Simulation summary

When CF2 adsorbed on the clean Cu(111) surface (associative (non-dissociative) adsorption at 1.14 nm⁻²) is calculated with vdW-DF2, the shortest bond from adsorbate C to surface Cu is 2.06 Å.